Computed values

formula  space group  system  theory  remark  result
CdSc₄Te₇  P3̄m1, #164  on the lattice of GeSc4Te7  GGA-PBE  -  calculated minimum direct band gap 1.067 eV
CoMgO₂  P3m1, #156  -  PET-OMat-S (machine-learned potential)  -  mean atomic volume 12 Å³ per atom
Mo₂Se₃Te  -  nanosheet  GGA-PBEsol  doubtful  E_vac − E_VBM 5.0 eV
Ba₂O₆SnZr  P4/mmm, #123  +1.2% biaxial strain in the (001) plane  GGA-PBE  -  conduction-band effective mass 0.30 m₀
InGaPSb  P3m1  -1% biaxial strain in the (0001) plane  GGA-PBE  -  frequency of the lowest Γ-point optical mode (negative values denote imaginary frequencies) 38.07 cm⁻¹
TiSiO₄ (titanium orthosilicate)  F4̄3m, #216  -  GGA-PBEsol  -  conduction-band effective mass 3.60 m₀
HfZr₃  P6₃/mmc, #194  +0.8% biaxial strain in the (0001) plane  GGA-PBEsol  -  strain component in the direction normal to (0001) -0.618 %
B₁₂La₈Ni₅  C2/m, #12  -  GGA-PBE  -  total magnetic moment per atom 0.0 μB/atom